Computed values

tetragonal AuZn2Ga (P4/mmm) / DFT-r2SCAN / ΔEf -0.10 eV atom⁻¹
Pb2Cd2SSe3 (R3m) / SG4 / ΔEf -0.37 eV atom⁻¹
Pb2MnO3 (P-3m1) / DFT-PBEsol / ΔEf -1.04 eV atom⁻¹
trigonal BiFe2F9 (P321) / DFT-r2SCAN (remark: not the ground state) / ΔEf -2.55 eV atom⁻¹
Fe3Al2Si (P-3m1) / DFT-r2SCAN / ΔEf -0.22 eV atom⁻¹
Sc2NiAl3 (R-3m) / DFT-HSE06 / ΔEf -0.60 eV atom⁻¹
cubic Sr6TaSe8 (Fm-3m) / SevenNet-0 (machine-learned potential) / ΔEf -1.75 eV atom⁻¹
orthorhombic Cu4MgHgSn2Se4Te4 (Amm2) / vdW-DF2 (remark: doubtful: it includes the strain energy of another functional's geometry) / ΔEf -0.25 eV atom⁻¹